DFT results

Al4In3Ga (P4/mmm) by HSE03 -> mean density of states in a window of roughly ±0.2 eV centred on E$_{F}$ 0.428 states/eV per atom
SnGa$_{2}$AuSr (Imm2) by HISS -> mean density of states in a window of roughly ±0.2 eV centred on E$_{F}$ 0.256 states/eV per atom
Ag (silver) (Fm$\bar{3}$m), ε_[110] = -2%, uniaxial by HSE06 -> mean density of states in a window of roughly ±0.2 eV centred on E$_{F}$ 0.232 states/eV per atom, ⟨v$_{F}$⟩ 16.26 10⁵ m/s
NiRhSr (Imma) by AM05 -> mean density of states in a window of roughly ±0.2 eV centred on E$_{F}$ 0.884 states/eV per atom